{"compound": "rock-salt InAs", "space_group": "Fm-3m", "system": "-3% uniaxial strain along [110]", "method": "PBEsol", "density of states within about 0.2 eV of the Fermi level [states/eV per atom]": 0.543, "mean Fermi velocity [10⁵ m/s]": 8.446, "uniaxial stress, positive in tension [GPa]": -2.303}
{"compound": "Ti3RhAl3Sn2", "space_group": "P-62m, No. 189", "system": "using the Sc3RhAl3Sn2 cell parameters", "method": "HSE06", "density of states within about 0.2 eV of the Fermi level [states/eV per atom]": 0.304, "spin polarisation near the Fermi level [%]": 24.10, "largest spin moment on one atom [μB]": 0.985}
{"compound": "Nb6IrPd", "space_group": "I4/mmm, No. 139", "method": "WC", "density of states within about 0.2 eV of the Fermi level [states/eV per atom]": 1.050}
{"compound": "TaAgInSn", "space_group": "Pmmm, No. 47", "method": "vdW-DF-cx", "density of states within about 0.2 eV of the Fermi level [states/eV per atom]": 0.635, "mean Fermi velocity [10⁵ m/s]": 4.417}
{"compound": "Ca2ZnNSb", "space_group": "P4/mmm, No. 123", "method": "PBEsol", "density of states within about 0.2 eV of the Fermi level [states/eV per atom]": 0.103, "shear modulus (Hill average) [GPa]": 48.76, "Young's modulus (Hill average) [GPa]": 118.8, "elastic constant C11 [GPa]": 128.7, "elastic constant C12 [GPa]": 17.01, "elastic constant C13 [GPa]": 53.69}
{"compound": "BaAuZnGa2", "space_group": "I-4m2, No. 119", "method": "rMS-RPBEl", "density of states within about 0.2 eV of the Fermi level [states/eV per atom]": 0.582}
{"compound": "Co2Fe", "space_group": "C2/c", "system": "-1.2% uniaxial strain along [010]", "method": "r2SCAN", "density of states within about 0.2 eV of the Fermi level [states/eV per atom]": 0.871, "spin polarisation near the Fermi level [%]": -72.45, "largest spin moment on one atom [μB]": 2.792}
{"compound": "YScCuNi", "space_group": "F-43m, No. 216", "system": "using the YScIrNi cell parameters", "method": "LDA", "density of states within about 0.2 eV of the Fermi level [states/eV per atom]": 0.717, "mean Fermi velocity [10⁵ m/s]": 4.522, "largest spin moment on one atom [μB]": 0.000}
{"compound": "Ti2AgAl3", "space_group": "Cmmm", "system": "+0.75% biaxial strain in the (010) plane", "method": "HSE06", "density of states within about 0.2 eV of the Fermi level [states/eV per atom]": 0.285, "energy relative to the unstrained cell [meV/atom]": 1.159, "mean in-plane stress, positive in tension [GPa]": 1.530}
{"compound": "CaScZn4", "space_group": "Pmmm", "system": "+2% biaxial strain in the (001) plane, other dimensions held", "method": "r²SCAN+D3(BJ)", "density of states within about 0.2 eV of the Fermi level [states/eV per atom]": 0.521, "energy relative to the unstrained cell [meV/atom]": 7.072, "mean in-plane stress, positive in tension [GPa]": 2.940}
{"compound": "MoRhAl", "space_group": "I4mm, No. 107", "method": "PBEsol", "density of states within about 0.2 eV of the Fermi level [states/eV per atom]": 0.622, "mean Fermi velocity [10⁵ m/s]": 2.934, "shear modulus (Hill average) [GPa]": 119.4, "Young's modulus (Hill average) [GPa]": 304.8, "Drude plasma energy (mean over directions) [eV]": 3.641, "Drude plasma energy (in the basal plane) [eV]": 4.044}
{"compound": "SbBN2", "space_group": "P-4m2", "system": "on the lattice of AlBN2", "method": "optB88-vdW", "density of states within about 0.2 eV of the Fermi level [states/eV per atom]": 0.386, "mean Fermi velocity [10⁵ m/s]": 3.843}
{"compound": "CaTi2Ir2", "space_group": "I4/mmm", "method": "PBEsol", "density of states within about 0.2 eV of the Fermi level [states/eV per atom]": 0.817}
{"compound": "InAl3P3Bi", "space_group": "P3m1, No. 156", "system": "P = 4.5 GPa", "method": "LDA", "density of states within about 0.2 eV of the Fermi level [states/eV per atom]": 0.118}
{"compound": "Cu2CdPbS2Se2", "space_group": "C2", "method": "optB88-vdW", "density of states within about 0.2 eV of the Fermi level [states/eV per atom]": 0.259}
{"compound": "TaNbTi2C3", "space_group": "R3m", "method": "rev-vdW-DF2", "density of states within about 0.2 eV of the Fermi level [states/eV per atom]": 0.497}